First-principles data

We ran HSEsol+SOC on the (112̄0) facet of CsPtF₆ (space group R3̄m) (12.0 Å thick film) (remark: doubtful: it includes the strain energy of another functional's geometry) and found that its surface energy per unit area is 0.07 J/m^2.